Crystal	Space group	Theory	Result
CuNbSe2	P21/m	r2SCAN	resistivity times mean free path along worst axis 65.3 ×10⁻¹⁶ Ω m²
CuHgH2F6	P21/c	HSE06	sizes of the largest moments within atomic spheres (Cu) 0.82 μB
Mg2MnS6Sc2	C2/m	r2SCAN	elastic constant (C46) 2.3 GPa
CoCuHf2	Fm-3m	r2SCAN	plasma frequency 4.21 eV; rms Fermi velocity 4.53 ×10⁵ m/s; resistivity times mean free path 13.8 ×10⁻¹⁶ Ω m²; spin polarisation of current 46 %
Fr2In4O7	P-31m	r2SCAN	electron density of states mass 0.22 m_e; effective density of conduction states at 300 K 2.6e+18 per cm³; distance to the next conduction band 3.27 eV; hole mass 1.6 m_e; hole density of states mass 5.7 m_e; effective density of valence states at 300 K 3.5e+20 per cm³
O12P3Sn2Tl	R-3c	r2SCAN + spin-orbit coupling	r2SCAN gap with the coupling 4.14 eV
Lu2O5Zr	Cmcm	r2SCAN	elastic constant (C44) 71.3 GPa; elastic constant (C55) 75.2 GPa; elastic constant (C66) 21.4 GPa
KMgCoCl5	C2/c	r2SCAN+U+rVV10	formation energy -1.75 eV/atom